ScIrGa2 (space group P21/m) by r2SCAN → magnitude of CQ(Ga) 20.4 MHz, position of the highest-frequency peak in the gallium NQR spectrum 10.2 MHz
rhombohedral ordered Y₂Sn₀.₂₅Ge₀.₇₅Te (space group R3̄m, #166) by r²SCAN+rVV10 → Vzz(Ge) -0.86 ×10²¹ V/m², η of the EFG at Ge 0.68, magnitude of CQ(Ge) 4.10 MHz, position of the highest-frequency peak in the germanium NQR spectrum 0.657 MHz
tetragonal Ag₅Ti₂ (space group I4/mmm, #139) by r2SCAN → shear modulus 38.8 GPa, modulus of elasticity 104 GPa, negative ratio of transverse to axial strain 0.34, D_calc 8.77 g/cm3, bulk modulus (K) 110 GPa, elastic anisotropy index Aᵁ 1.2
tetragonal copper ferrite (space group P4₁22, #91) by r²SCAN+U → formation energy relative to the convex hull 32 meV atom⁻¹, D_calc 5.37 g/cm3 [expt.: CuFe2O4 (spinel, I41/amd): density 5.35 g/cm³ (slow-cooled)]
rhombohedral AcTlSe₂ (space group R3̄m, #166) by r²SCAN+rVV10 shifted to the HSE06 gap → no(589 nm) 2.83, refractive index along the c axis at 589 nm 2.81
monoclinic Pu₂LiCl₆ (space group P2₁/c, #14) by r²SCAN+rVV10 → magnitude of the Pu spin magnetic moment with spin-orbit coupling 4.97 μ_B, total spin mag. moment incl. SO coupling 10.71 μB per formula unit
orthorhombic EuLa₂H₈ (space group Immm, #71) by r2SCAN → formation energy per atom -0.69 eV per atom
Ba2Pt4AgGa3 (space group P-4m2) by r2SCAN → perceptual lightness L* 77, CIELAB a* 2, CIE b* 7, C* 8